First-principles data

r2SCAN predicts that Mg3PtAl3Ge2 (P-62m) has a ρ_calc of 5.21 g/cc, a decomposition energy ΔEd (compound minus competing phases) of 6 meV/atom, a cohesive energy of 3.76 eV atom⁻¹ and a total density of states (TDOS) at EF of 0.18 per eV per atom.